Simulation summary

Task: estimate the PBE result for Ba1 Ca1 Cl2 F2 [Imma, #74].
Answer: average electronic part of the relative permittivity 2.925 and direction-averaged n(0) 1.710

Task: estimate the PBEsol result for the (010) surface of TiW [Cmmm] (9.0 Å film).
Answer: work function φ 4.75 eV

Q: What does PET-OMat-S (machine-learned potential) give for Ge1 Hf1 N8 Sn4 [Pm, #6]?
A: The formation energy is -0.07 eV/atom.

Task: estimate the PET-OMat-S+D3(BJ) (machine-learned potential) result for a sheet of trigonal SbI₃ (layer count 3).
Answer: cleavage energy 0.22 J/m^2

Q: What does PBE give for Ir1 Si2 Ta1 [Pmn2₁, #31]?
A: The mean atomic volume is 14.5 Å3/atom.

Task: estimate the AM05 result for a neutral Se-on-Te antisite (site 1 of 2) in Cd5S2SeTe2 [Cm] (30-atom cell).
Answer: calculated energy gap between occupied and unoccupied states 0.047 eV

Task: estimate the PBEsol result for Co1 Fe1 [Pm3̄m, #221].
Answer: lattice constant a 2.797 Å, crystallographic density D_x 8.707 g cm⁻³, average nearest-neighbor distance 2.423 Å and Fe–neighbour distance averaged over the 8 closest atoms 2.423 Å
In experiments on Co1 Fe1 (Pm-3m), a = 2.857 Å (CsCl type) and the density is 8.23 g/cm³ (wairauite, calculated from X-ray cell).

Task: estimate the LDA result for the (1 0 0) facet of Mo1 N1 W1 [I4̄m2, #119] (film 8.5 angstroms in thickness) (remark: doubtful: it includes the strain energy of another functional's geometry).
Answer: surface energy per unit area 2.49 J/m^2

Task: estimate the r2SCAN+D3(BJ) result for Bi1 S1 Sb1 Se2 [R3m, #160] (remark: doubtful: it includes the strain energy of another functional's geometry).
Answer: formation energy -0.34 eV/atom

Q: What does SevenNet-l3i5 (machine-learned potential) give for a neutral F interstitial in KAlF4 [P4/mbm] (24-atom cell, from the pure elements)?
A: The energy of formation is 0.96 eV.

Q: What does PBEsol give for a neutral H interstitial in N2 Ti1 Zr1 [P4/mmm, #123] (32-atom host supercell)?
A: The electronic DOS in a window of about ±0.4 eV centered on the Fermi energy is 0.408 states/eV per atom.

Task: estimate the PBE+D3(BJ) result for a sheet of S1 Sb6 Se2 Te6 [Cm, #8] (layer count 2).
Answer: hole conductivity effective mass (directional harmonic mean) 0.326 m_0

Task: estimate the r2SCAN+rVV10 result for P substituting for S (site 2 of 4) in Nb1 S8 Sn1 W2 [P6̄m2, #187] (substitution level 1/24).
Answer: energy of substitution 2.23 eV

Q: What does r2SCAN give for the (100) surface of Ga4AlP5 [Imm2] (5.8 Å film)?
A: The surface energy per unit area is 1.00 J/m^2.

Task: estimate the PBE+D3(BJ) result for the (0001) facet of hexagonal Na₃P [P6₃/mmc, #194] (film 17.7 angstroms in thickness).
Answer: valence band maximum below the vacuum level 2.67 eV

Task: estimate the PBEsol result for K1 O8 Rb2 Ta1 [I4̄2m, #121].
Answer: mean atomic volume 16.0 Å3/atom

Q: What does PBE give for a neutral missing Ti atom in C1 Hf1 N2 Ti2 [P3̄m1, #164] (24-atom host supercell)?
A: The electronic DOS in a window of about ±0.4 eV centered on the Fermi energy is 0.186 states/eV per atom.

Task: estimate the r2SCAN result for the (101) surface of C16 Zr2Ni [I4/mcm] (10.2 Å film).
Answer: work function φ 3.52 eV

Q: What does SevenNet-0 (machine-learned potential) give for Cr1 Mo1 N2 [P3m1, #156]?
A: The bulk modulus B is 311 GPa.

Task: estimate the r2SCAN result for the (101̄0) facet of In1 N3 Sc2 [P3̄m1, #164] (film 8.4 angstroms in thickness).
Answer: electron affinity 3.32 eV

Task: estimate the PBE+D3 result for Bi substituting for Sn (next to 2 S and 4 Se) in a sheet of Ge1 S1 Se5 Sn2 (substitution level 1/6) (remark: doubtful).
Answer: work function φ 5.97 eV

Task: estimate the LDA result for a sheet of 6R-PbI₂ [R3̄m, #166] (layer count 3).
Answer: cleavage energy 0.12 J/m^2

Q: What does PBE give for the (0 1 0) facet of F3 Y1 [Pnma, #62] (film 10.4 angstroms in thickness)?
A: The surface energy per unit area is 0.36 J/m^2.

Q: What does r2SCAN give for the (112̄0) facet of Mg1 O2 Zn1 [P3m1, #156] (film 6.5 angstroms in thickness)?
A: The valence band maximum below the vacuum level is 5.86 eV.